First-principles data

## Fe2Mn3Ni3 (P-4m2, No. 115), fixed Fe2Pt3Ni3 cell
vdW-DF-cx results
net magnetic moment μ: 2.1 μ_B/atom